formula  case  theory  remark  result
N vacancy near the Si3N4/polar-Al0.25Ga0.75N interfaces  a-Si3N4/Al0.25Ga0.75N(000-1) N-face, interface 2, 3.7 Å into the a-Si3N4, site bonded to 3 Si  hybrid DFT (HSE06)  one site in one model; one charge is only metastable; the glass itself may hold the carrier; this method missed its lab check  ε(+2/+1) − E_VBM, Al0.25Ga0.75N 0.42 eV; distance below the Al0.25Ga0.75N CBM of the Fermi level at which charge states +2 and +1 have equal formation energy 3.30 eV; +2/+1 trap level above the valence band edge of amorphous Si3N4 -0.22 eV; CTL (+2/+1) depth below the a-Si3N4 CBM 4.66 eV
O vacancy close to the Al0.25Ga0.75N(0001)/Al2O3 interface  a-Al2O3/Al0.25Ga0.75N(000-1) N-face, interface 2, 1.1 Å into the a-Al2O3, site bonded to 3 Al  DFT (r2SCAN)  one site in one model; a metastable level in HSE06; a nearby site is lower; a lower state of another sort isn't counted; the defect moves or rebonds away from this site; a lower structure may be missing; the same calculation in HSE06 missed its lab check  ε(+2/+1) − E_VBM, Al0.25Ga0.75N 1.20 eV